Within r2SCAN meta-GGA, a suspended 0.76 nm diameter [100]-oriented nanowire of cubic HfN (hafnium nitride) in Fm-3m, #225 (18-atom Hf₉N₉ repeat unit) is found to have an average bond length change upon relaxation from the ideal cut of -1.5 % and a maximum transverse internuclear separation d_max in the wire of 6.3 Å.
Within r2SCAN meta-GGA, an In atom (bonded to 6 O; 3.72 Å from the defect) at interstitial H (charge -1; as H on metal; nearest metals In at 1.7 Å, Zn at 2.2 Å, Ga at 3.0 Å, In at 3.1 Å and In at 3.5 Å) in amorphous multicomponent oxide with In, Ga and Zn cations in a mole ratio of 10:1:1 (remark: not checked against measurements; a learned potential made the glass; usually not the lowest form at this charge; includes a lasting rearrangement of the glass; without the cell's charged background, about 0.2 eV higher per unit of positive charge; with the core hole its sign may differ) is found to have an In 1s XPS binding energy shift (initial-state approximation) referenced to the mean of all In sites in the defect-free film of 0.69 eV and an In 1s binding energy shift in the initial-state approximation, relative to the same atom without the defect of -0.02 eV.
The reaction GaH(g) → GaH* (adsorption of a growth species) on InN(000-1) with adsorbed H (θ_H = 0.75 ML, cell area 1.30 nm²) was studied in rev-vdW-DF2//r2SCAN+rVV10 (remark: not checked against measurements), where its energy of adsorption (negative when energetically favourable) equals -1.41 eV.
An O atom (neighbours Ga at 1.86 Å (which has 4 O), Ga at 1.91 Å (3 O), In at 2.13 Å (5 O); 2.89 Å from the defect) at an O vacancy holding one H (charge 0; as H on metal; the missing O was bonded to 1 In, 2 Ga and 1 Zn; nearest metals Ga at 1.8 Å, Ga at 2.2 Å, In at 2.4 Å, Zn at 2.9 Å and Ga at 3.6 Å) in amorphous multicomponent oxide with In, Ga and Zn cations in a mole ratio of 2:3:1 was studied in r2SCAN meta-GGA (remark: a learned potential made the glass; it may ionize in a larger cell; this form is never the stable one in HSE06), where its s-projected atomic spin population (PAW sphere) equals 0.007 electrons and its p spin population ρp inside the atom's PAW sphere equals 0.052 electrons.